{"formula": "hexagonal GaN", "case": "Mn–vacancy complex (MnGa–VN), charge 0, spin 5/2, about Cs symmetry, nucleus: Ga with 4 N at 1.92 to 1.96 Å, 3.18 Å from the atom with the most spin, mean of 2 alike", "xc": "DD-PBE0 on HSE06 geometries", "e²qQ/h for ⁶⁹Ga [MHz]": -6.85, "spin density integrated over the atom's Voronoi cell [electrons]": 0.007}